compound	symmetry	system	theory	theoretical minimum vertical band gap [eV]
C$_{2}$H$_{8}$N$_{6}$NiS$_{2}$	P2$_{1}$/c	at 4 GPa	HSE	3.251
SnHf$_{4}$S$_{3}$Se$_{7}$	P3m1	+1.6% [1$\bar{1}$00] uniaxial strain, lateral dimensions fixed	rev-vdW-DF2	1.051